Simulation summary

Zr₂Ti₂Mo₃N₇ (zirconium titanium molybdenum nitride) (#160)
functional: PET-OMat-S (machine-learned potential)
elastic stiffness coefficient c44: 161.9 GPa
ν_H: 0.328
longitudinal wave speed c_L in a polycrystal: 7.380 km/s
polycrystalline transverse sound velocity: 3.732 km/s
Debye characteristic temperature from elastic data: 568.4 K

NaInPH (P63mc)
functional: PET-MAD-S 1.6 (machine-learned potential)
elastic stiffness coefficient c44: 18.38 GPa
ν_H: 0.219
longitudinal wave speed c_L in a polycrystal: 4.216 km/s
polycrystalline transverse sound velocity: 2.528 km/s
Debye characteristic temperature from elastic data: 306.2 K

Ca₂SrBaAs₂O (#107)
functional: MACE-MPA-0+D3(BJ) (machine-learned potential)
elastic stiffness coefficient c44: 26.16 GPa
ν_H: 0.232
longitudinal wave speed c_L in a polycrystal: 4.647 km/s
polycrystalline transverse sound velocity: 2.746 km/s
Debye characteristic temperature from elastic data: 308.8 K

Mn₂Fe₃Co₃ intermetallic (#166)
functional: PET-OMat-S (machine-learned potential)
elastic stiffness coefficient c44: 95.72 GPa
ν_H: 0.137
longitudinal wave speed c_L in a polycrystal: 5.368 km/s
polycrystalline transverse sound velocity: 3.480 km/s
Debye characteristic temperature from elastic data: 521.3 K